Calculated properties

compound	symmetry	theory	result
NbWC	P3m1	r2SCAN meta-GGA	density of states within about 0.2 eV of the Fermi energy 0.351 states/eV per atom; average v_F 6.550 10⁵ m/s
MnCl2	C2/m, no. 12	rVV10	calculated band gap 1.76 eV